Within r²SCAN+rVV10, a parallel bilayer of GaS with its upper layer shifted 1/6 of the cell's long diagonal from AbbA AbbA stacking (sites lettered from the bottom, anions in capitals, AbbA BccB is at 1/3) (remark: not checked against measurements) is found to have an energy relative to AbbA BccB stacking of 39.47 meV per unit cell, an interlayer spacing between the facing atomic planes of 3.545 Å and an electrostatic potential step (vacuum above minus below) of -1.0 mV.
Within LDA, a parallel bilayer of InSe in AbbA AbbA stacking (at -2% biaxial strain, sites lettered from the bottom, anions in capitals) (remark: not checked against measurements) is found to have an energy relative to AbbA BccB stacking of 71.39 meV per unit cell and an interlayer spacing between the facing atomic planes of 3.685 Å.
a parallel bilayer of GaSe-type AlTe on InSe with its upper layer shifted 5/6 of the cell's long diagonal from AbbA AbbA stacking (sites lettered from the bottom, anions in capitals, strained to a common lattice, AbbA BccB is at 1/3) was studied in r²SCAN+rVV10 (remark: not checked against measurements), where its energy relative to AbbA BccB stacking equals 52.60 meV per unit cell, its interlayer spacing between the facing atomic planes equals 3.783 Å and its electrostatic potential step (vacuum above minus below) equals 80.6 mV.
Within optB86b-vdW, a bilayer of GaSe-type In2SSe (S-In-In-Se from the bottom) on InSe in AbbA AbbA stacking (stacking sequence read from the bottom up, capital letters denote anions, lattice-matched by strain) (remark: not checked against measurements; sensitive to the choice of valence shells) is found to have an energy relative to AbbA BccB stacking of 95.30 meV per unit cell and an interlayer spacing between the facing atomic planes of 3.725 Å.